Computed values

compound  symmetry  case  method  remark  result
hafnon (hafnium silicate)  -  O vacancy defect neighboring a La substitutional on Hf (Vac_O–La_Hf), charge 0, spin 1/2, about Cs symmetry, nucleus: O with 1 Si at 1.62 Å and 2 Hf at 2.13 to 2.29 Å, 1.62 Å from the atom with the most spin, mean of 2 alike  HSE06  this charge is never the stable one  a_iso(¹⁷O) -32.7 MHz; ¹⁷O dipolar hyperfine coupling T (A∥ = a_iso + 2T) -10.1 MHz; e²qQ/h for ¹⁷O -3.04 MHz; ηQ 0.71; spin density integrated over the atom's Voronoi cell 0.059 electrons; s-orbital spin population in the atom's PAW sphere 0.004 electrons
cubic Y2O3  Ia-3  Ti on Y's site, charge +2, spin 1/2, on the Y site with 6 O at a mean 2.28 Å, about C1 symmetry, nucleus: O with 4 Y at 2.21 to 2.38 Å, 2.75 Å from the atom with the most spin  PBEsol on HSE06 geometries  -  a_iso(¹⁷O) -10.6 MHz; ¹⁷O dipolar hyperfine coupling T (A∥ = a_iso + 2T) -20.6 MHz; spin density integrated over the atom's Voronoi cell 0.134 electrons
monoclinic HfO2  P21/c  Lu on Hf's site next to Nb on Hf's site, charge +1, spin 1/2, about C1 symmetry, nucleus: O with 2 Hf at 2.14 to 2.16 Å and 1 Lu at 2.33 Å, with the most spin  r²SCAN on HSE06 geometries  in a test radical the isotropic part was over 25% off the all-electron value  a_iso(¹⁷O) -76.8 MHz; ¹⁷O dipolar hyperfine coupling T (A∥ = a_iso + 2T) -97.3 MHz
rutile germania  -  N substitutional on O neighboring a F substitutional on O (N_O–F_O), charge +1, spin 1/2, about C2v symmetry, nucleus: O with 3 Ge at 1.81 to 1.91 Å, 2.94 Å from the atom with the most spin, mean of 2 alike  HSE06  -  a_iso(¹⁷O) 1.62 MHz; ¹⁷O dipolar hyperfine coupling T (A∥ = a_iso + 2T) -0.18 MHz; e²qQ/h for ¹⁷O 7.75 MHz; ηQ 0.09; spin density integrated over the atom's Voronoi cell -0.003 electrons; Np↑ − Np↓ in the atom's PAW sphere -0.002 electrons
bixbyite indium(III) oxide  Ia-3  Zn substitutional on In neighboring a Si substitutional on In (Zn_In–Si_In), charge +1, spin 1/2, on the In site with 6 O at a mean 2.19 Å and the In site with 6 O at a mean 2.19 Å, about C1 symmetry, nucleus: O with 1 Si at 1.65 Å and 1 In at 2.33 Å, 2.23 Å from the atom with the most spin  HSE06  a lower, rearranged state exists  a_iso(¹⁷O) -48.4 MHz; ¹⁷O dipolar hyperfine coupling T (A∥ = a_iso + 2T) -68.6 MHz; e²qQ/h for ¹⁷O 6.98 MHz; ηQ 0.60; spin density integrated over the atom's Voronoi cell 0.415 electrons; s-orbital spin population in the atom's PAW sphere 0.009 electrons
α-Al2O3  R-3c  Ta on Al's site, charge 0, spin 1, about C3 symmetry, nucleus: O with 3 Al at 1.84 to 2.01 Å and 1 Ta at 2.11 Å, 2.11 Å from the atom with the most spin, mean of 3 alike  PBEsol on HSE06 geometries  -  a_iso(¹⁷O) -0.52 MHz; ¹⁷O dipolar hyperfine coupling T (A∥ = a_iso + 2T) -1.48 MHz; e²qQ/h for ¹⁷O 2.49 MHz; spin density integrated over the atom's Voronoi cell 0.058 electrons
β-Ga2O3  C2/m  Mn on Ga's site, charge -1, spin 5/2, on the Ga site with 6 O at a mean 2.00 Å, about Cs symmetry, nucleus: O with 2 Ga at 1.80 Å and 1 Mn at 2.06 Å, 2.06 Å from the atom with the most spin  PBEsol on HSE06 geometries  -  a_iso(¹⁷O) -13.2 MHz; ¹⁷O dipolar hyperfine coupling T (A∥ = a_iso + 2T) -0.65 MHz; e²qQ/h for ¹⁷O 5.72 MHz; spin density integrated over the atom's Voronoi cell 0.068 electrons
HfZrO₄ (HZO)  Pc  N substitutional on O neighboring an Al substitutional on Hf (N_O–Al_Hf), polar orthorhombic phase, Hf and Zr in alternate (001) planes, charge +1, spin 1/2, on the O site with 2 Hf and 1 Zr at a mean 2.11 Å, about C1 symmetry, nucleus: O with 2 Zr at 2.03 to 2.15 Å and 1 Hf at 2.09 Å, 2.61 Å from the atom with the most spin  PBEsol on HSE06 geometries  -  a_iso(¹⁷O) -8.17 MHz; ¹⁷O dipolar hyperfine coupling T (A∥ = a_iso + 2T) -6.25 MHz; e²qQ/h for ¹⁷O 1.36 MHz; spin density integrated over the atom's Voronoi cell 0.039 electrons
periclase (magnesium oxide)  -  Sc substitutional on Mg (Sc_Mg), charge 0, spin 1/2, about D4h symmetry, nucleus: O with 5 Mg at 2.08 to 2.13 Å and 1 Sc at 2.14 Å, 2.14 Å from the atom with the most spin, mean of 2 alike  r²SCAN on HSE06 geometries  a mean over unlike nuclei or directions; another electronic state than HSE06's; not a gapped ground state in this method; in a test radical the isotropic part was over 25% off the all-electron value  a_iso(¹⁷O) -9.95 MHz; ¹⁷O dipolar hyperfine coupling T (A∥ = a_iso + 2T) 1.71 MHz
low quartz (silica)  -  H interstitial neighboring a S substitutional on O (Hᵢ–S_O), charge 0, spin 1/2, about C1 symmetry, nucleus: O with 2 Si at 1.60 to 1.61 Å, 2.4 Å from the atom with the most spin  r²SCAN on HSE06 geometries  this charge is never the stable one; in a test radical the isotropic part was over 25% off the all-electron value  a_iso(¹⁷O) -30.0 MHz; ¹⁷O dipolar hyperfine coupling T (A∥ = a_iso + 2T) -3.95 MHz
monoclinic zirconium dioxide  -  Sr substitutional on Zr neighboring a F substitutional on O (Sr_Zr–F_O), charge 0, spin 1/2, on the O site with 3 Zr at a mean 2.09 Å, about C1 symmetry, nucleus: O with 1 O at 2.09 Å and 4 Zr at 2.21 to 2.44 Å, 2.09 Å from the atom with the most spin  r²SCAN on HSE06 geometries  this charge is never the stable one; in a test radical the isotropic part was over 25% off the all-electron value  a_iso(¹⁷O) -96.1 MHz; ¹⁷O dipolar hyperfine coupling T (A∥ = a_iso + 2T) -66.1 MHz
tetragonal STO  -  Au substitutional on Ti (Au_Ti), charge 0, spin 1/2, about C1 symmetry, nucleus: O with 1 Ti at 1.95 Å, 1 Au at 1.99 Å and 3 Sr at 2.63 to 2.81 Å, 1.99 Å from the atom with the most spin  HSE06  this charge is never the stable one; some of the distortion may be the host's own  a_iso(¹⁷O) -14.0 MHz; ¹⁷O dipolar hyperfine coupling T (A∥ = a_iso + 2T) -4.60 MHz; e²qQ/h for ¹⁷O -8.15 MHz; ηQ 0.03; spin density integrated over the atom's Voronoi cell 0.023 electrons; s-orbital spin population in the atom's PAW sphere 0.002 electrons
anatase titanium dioxide  -  vanadium substitutional on Ti, charge +2, spin 1/2, about C1 symmetry, nucleus: O with 1 V at 1.79 Å and 2 Ti at 2.08 to 2.10 Å, 2.62 Å from the atom with the most spin  DD-PBE0 on HSE06 geometries  a lower, rearranged state exists  a_iso(¹⁷O) -8.58 MHz; ¹⁷O dipolar hyperfine coupling T (A∥ = a_iso + 2T) -8.80 MHz; e²qQ/h for ¹⁷O -2.15 MHz; spin density integrated over the atom's Voronoi cell 0.052 electrons